When CuYBaTe2S (Cmcm) is calculated with HSE06 with spin–orbit coupling, the intrinsic thermopower at 600 K is -170 μV/K and the intrinsic thermopower at 900 K is -129 μV/K.